{"compound": "AgCoLa2Mg", "space_group": "P4/mmm", "method": "MACE-MPA-0 (machine-learned potential)", "remark": "without LO-TO splitting", "highest optical phonon frequency at Γ [cm-1]": 336}
{"compound": "AlCu3CdMg", "space_group": "P63mc", "method": "PET-OMAD-S (machine-learned potential)", "remark": "without LO-TO splitting", "highest optical phonon frequency at Γ [cm-1]": 375}